DFT results

Formula, Case, Theory, Formation enthalpy [eV per atom]
In3GaSe4, sheet, PBEsol, -0.5